First-principles data

Formula & Symmetry & Method & DOS effective mass m$_d$* of the conduction band [m_e] & Conduction band effective density of states N$_c$ at room temperature [cm^-3] & CB1–CB2 separation [eV] & Hole mass [m_e] & Hole density-of-states effective mass [m_e] & N$_v$ at room temperature [cm^-3] \\
\hline
Ta$_2$Ba$_4$O$_9$ & C2/c & r2SCAN & 1.2 & 3.4e+19 & 0.12 & 3.5 & 5.5 & 3.3e+20 \\
RbCu2Br3 & Cmcm & r²SCAN+rVV10 & 0.33 & 4.7e+18 & 1.28 & 14 & 11 & 9.2e+20 \\